Simulation summary

With r²SCAN, we obtain for CrMnFeAl (#160) a mean Bader atomic volume of chromium of 12.3 Å^3, a mean Bader atomic volume of manganese of 14.5 Å^3, a mean Bader atomic volume of iron of 15.7 Å^3 and a mean Bader atomic volume of aluminum of 9.1 Å^3.